Calculated properties

| compound | symmetry | system | theory | remark | result |
|---|---|---|---|---|---|
| trigonal GaInBP$_3$ | P3m1 | - | DFT-r2SCAN | - | formation energy -0.11 eV/atom |
| tetragonal AuKC$_2$ | P4$_2$/mmc | - | DFT-r2SCAN | - | lattice constant a 5.151 angstrom; unit-cell parameter c 7.439 angstrom; D$_{calc}$ 4.376 g cm⁻³; mean nearest-neighbour distance 1.917 angstrom; average nearest-neighbor distance around K (CN = 8) 3.236 angstrom |
| orthorhombic Hf$_2$N$_2$Se | Immm | - | PET-MAD-S 1.6 (machine-learned potential) | - | formation energy -1.88 eV/atom |
| tetragonal Ga$_2$ZnRh$_3$ | P4/mmm | - | BEEF-vdW | - | atomic volume 14.0 A^3/atom |
| cubic RhYTe | F$\bar{4}$3m | (111)-plane biaxial strain: -2.4%, cell clamped out of plane | DFT-HSE06 | - | theoretical direct band gap 1.117 eV |
| monoclinic AlGaB$_2$N$_4$ | Pm | - | DFT-PBEsol | - | direction-averaged hole mass m$_h$ (harmonic mean) 0.761 m_0; VRH shear modulus G 173.8 GPa; Young's modulus (Voigt–Reuss–Hill average) 427.6 GPa; ν$_{VRH}$ 0.230; empirical Vickers hardness estimate 26.25 GPa |
| tetragonal copper cadmium germanium selenide | - | biaxial ε$_∥$ = -3.6%, (001) plane | DFT-HSE06 | - | atomic volume 22.7 A^3/atom |
| trigonal Ga$_2$NiRh$_3$ | P$\bar{3}$m1 | under +0.75% shear between [0001] and [11$\bar{2}$0] | DFT-PBEsol | doubtful: two programs disagree under PBEsol | spin polarisation of the electronic states near the Fermi level -21.72 % |
| LiPtIn2 | Fm-3m | - | DFT-HSE06 | - | atomic volume 17.4 A^3/atom |
| rhombohedral NaScO$_2$ | R$\bar{3}$m | - | vdW-DF-cx | - | formation energy -2.89 eV/atom |
| tetragonal Si$_2$CGe | P$\bar{4}$m2 | at 7.5 GPa | r2SCAN+D3(BJ)-ATM | - | density of states within about 0.2 eV of the Fermi energy 0.156 states/eV per atom; average v$_F$ 4.886 10⁵ m/s |
| half-Heusler PtErSb | - | - | DFT-r2SCAN | - | net spin moment 0.99 μB per atom |
| tetragonal NiRh$_2$YB | P4/mmm | +2% uniaxial deformation along [100] | DFT-r2SCAN | - | atomic volume 14.0 A^3/atom |
| cubic MgS$_2$ | Pa$\bar{3}$ | biaxial ε$_∥$ = -1%, (001) plane | DFT-HSE06 | - | theoretical direct band gap 3.724 eV |
| tetragonal Ni$_5$AsTe$_2$ | I4/mmm | - | DFT (LDA) | - | atomic volume 15.2 A^3/atom |
| L21 AlCo$_2$Ti | - | +2% [110] uniaxial strain, lateral dimensions fixed | PBEsol+DMFT | - | maximum long-time d-shell magnetic moment in the paramagnetic phase 0.369 Bohr magnetons; maximum short-time (τ = 0) d-shell moment 1.583 Bohr magnetons; mass enhancement m*/m 1.707 |